Within GGA-PBE, a Pb_Li center in rocksalt LiH (substitution level 1/27) (remark: doubtful) is found to have a net spin magnetization integrated over the cell of 0.000 Bohr magnetons and a highest spin moment of any atom of 0.000 Bohr magnetons.